Calculated properties

PET-MAD-S 1.6 (machine-learned potential) gives AgAu5Cu10 (Immm) a shear modulus (Hill average) of 43.11 GPa, a Young's modulus (Hill average) of 116.5 GPa, a highest zone-centre vibration of the computed cell of 203.6 cm⁻¹, an energy of mixing from Au3Cu5 and Ag3Cu5 in the Cmmm structure of -6.465 meV/atom, a Poisson's ratio (Hill average) of 0.352 and a longitudinal speed of sound in a polycrystal of 3.819 km/s.

r²SCAN predicts that the (010) surface of Al2O3 (C2/c) (5.7 Å film) has a calculated smallest direct gap of 4.057 eV. Measurements on bulk Al2O3 (α, R-3c) find a band gap of 8.7 eV (single crystal).

r²SCAN gives the (010) surface of CoCrP2 (P21/m) (10.7 Å thick film) a density of states within about 0.2 eV of the Fermi level of 0.502 states/eV per atom, a spin polarisation near the Fermi level of -17.70 % and a largest spin moment on one atom of 2.183 μB.

r²SCAN predicts that the (110) surface of RhSn4 (Ccce) (11.1 Å thick film) has a density of states within about 0.2 eV of the Fermi level of 0.373 states/eV per atom.